{"formula": "TiGeSi", "sg": "F222, no. 22", "case": "gallium incorporated on the germanium sublattice (Ga(Ge)), site fraction 1/12", "xc": "DFT-LDA", "density of states within about 0.4 eV of the Fermi energy [states/eV per atom]": 0.399}
{"formula": "GaCCl", "sg": "P-3m1, no. 164", "case": "neutral chlorine-on-carbon antisite defect (Cl(C)), 24-atom simulation cell", "xc": "GGA-PBE", "density of states within about 0.4 eV of the Fermi energy [states/eV per atom]": 0.106}
{"formula": "Ta6C2N", "sg": "P312, no. 149", "case": "neutral vacancy on the carbon sublattice (V(C)) (site 2 of 2), 27-atom simulation cell", "xc": "SCAN", "density of states within about 0.4 eV of the Fermi energy [states/eV per atom]": 0.348}
{"formula": "MnP-type PdSi", "sg": "Pnma", "case": "neutral Si-on-Pd antisite, 32-atom cell", "xc": "GGA-PBEsol", "density of states within about 0.4 eV of the Fermi energy [states/eV per atom]": 0.317}
{"formula": "NbMoSe4 (niobium molybdenum selenide)", "sg": "P-6m2, no. 187", "xc": "PBE+rVV10L", "density of states within about 0.4 eV of the Fermi energy [states/eV per atom]": 0.393}
{"formula": "HfZrS3Te", "sg": "P3m1, no. 156", "case": "arsenic incorporated on the sulfur sublattice (As(S)) (site 3 of 3), 16.7% As substitution", "xc": "SCAN", "density of states within about 0.4 eV of the Fermi energy [states/eV per atom]": 0.299}
{"formula": "intermetallic WMoAl10", "sg": "P312, no. 149", "case": "zinc incorporated on the aluminum sublattice (Zn(Al)) (site 1 of 5), 10% Zn substitution", "xc": "GGA-PBEsol", "remark": "doubtful", "density of states within about 0.4 eV of the Fermi energy [states/eV per atom]": 0.318}
{"formula": "SrCuSb (strontium copper antimonide)", "sg": "P63/mmc, no. 194", "case": "tin incorporated on the antimony sublattice (Sn(Sb)), site fraction 1/8", "xc": "GGA-PBE", "density of states within about 0.4 eV of the Fermi energy [states/eV per atom]": 0.153}
{"formula": "Ti3SeS2", "sg": "P-6m2", "case": "Hf substituting for Ti (next to 3 S and 3 Se), 1 in 12", "xc": "AM05", "density of states within about 0.4 eV of the Fermi energy [states/eV per atom]": 0.359}
{"formula": "Ti3CN2", "sg": "P-3m1", "case": "B substituting for N, 5.56% B", "xc": "r²SCAN", "density of states within about 0.4 eV of the Fermi energy [states/eV per atom]": 0.334}
{"formula": "HfCoNiSi2 (hafnium cobalt nickel silicide)", "sg": "C2/m, no. 12", "case": "aluminum incorporated on the silicon sublattice (Al(Si)) (next to 3 Co, 1 Ni and 1 Si), site fraction 1/12", "xc": "r2SCAN+SOC", "density of states within about 0.4 eV of the Fermi energy [states/eV per atom]": 0.589}
{"formula": "InAlAsSb", "sg": "R3m, no. 160", "xc": "revTPSS", "density of states within about 0.4 eV of the Fermi energy [states/eV per atom]": 0.430}